Calculated properties

According to DFT (LDA), MnSe2 (No. 205) (spins antiparallel between neighbouring (001) planes) has a density of states N(E) averaged over approximately EF ± 0.4 eV of 0.867 states/eV per atom and a max. atomic spin moment ms of 1.797 μ_B. Measurements on MnSe2 (pyrite, Pa-3) find an ordered moment of 5 μB (for Mn).